First-principles data

Ga3Y4 (R-3) by r²SCAN => density of electronic states at εF 0.65 per eV per atom
AgPdMg4 (P4/mmm) by r²SCAN => density of electronic states at εF 0.28 per eV per atom
InZn4Ag3Sr2 (P-4m2) by r²SCAN => density of electronic states at εF 0.52 per eV per atom
AuSrBaGe3 (Fmmm) by r²SCAN => density of electronic states at εF 0.17 per eV per atom
Ti8C3As2N3 (P-3m1) by r²SCAN => density of electronic states at εF 0.36 per eV per atom
Pt4NiCa2Sb3 (P-4m2) by r²SCAN => density of electronic states at εF 0.48 per eV per atom
V3N2 (R-3c) by r²SCAN => density of electronic states at εF 0.70 per eV per atom
AuTi3CN (P-3m1) by r²SCAN => density of electronic states at εF 0.28 per eV per atom